DFT results

Within CCSD(T)//ωB97X-D3(BJ), the gas-phase reaction e + Ge(NH2) → Ge⁺ + NH2 + 2e (remark: not checked against measurements) is found to have a reaction threshold energy from thermochemistry at 0 K of 11.41 eV. the gas-phase dissociative ionization e⁻ + GaO(OH) → GaO + OH⁺ + 2 e⁻ was studied in ωB97M-V//ωB97X-D3(BJ) (remark: not checked against measurements), where its reaction threshold energy from thermochemistry at 0 K equals 16.64 eV. Within r2SCAN-D4//ωB97X-D3(BJ), the gas-phase dissociative electron attachment e⁻ + ZnMeF → ZnMe⁻ + F (remark: not checked against measurements) is found to have a reaction threshold energy from thermochemistry at 0 K of 4.76 eV. the gas-phase ion-pair formation e⁻ + BCl2Br → BCl2⁺ + Br⁻ + e⁻ was studied in B2GP-PLYP-D3(BJ)//ωB97X-D3(BJ) (remark: not checked against measurements), where its reaction threshold energy from thermochemistry at 0 K equals 8.28 eV.